Calculated properties

Task: estimate the ωB97M-V/C-PCM//B3LYP-D4 result for the aqueous cleavage of the Si-Ge bond of SiH2(GeH3)-GeH3 (a cluster model of SiGe) by F⁻ (6 further explicit waters, etchant at 1 mol/L, associative path) (remark: this method missed its lab check).
Answer: ΔG(separated reactants → product complex) at 25 °C -19.4 kJ/mol

Q: What does RPBE + defect scattering theory give for an added Al atom in PtAl [P213] (having taken the site of one Pt, which it pushed off) (remark: not checked against measurements; only the initial slope, as a whole at.% may add far less; may not be converged with the cell's size; a host atom left its site as it relaxed)?
A: The dilute-limit defect resistivity per at.% is 50.7 μΩ cm per at.%.